Computed values

Task: estimate the r²SCAN+rVV10 result for Ge4SeS3 (P-1).
Answer: B0 30 GPa

Task: estimate the r²SCAN result for CaNdIn2As3 (P3m1) (remark: 4f levels left out).
Answer: calculated Eg^dir 0.40 eV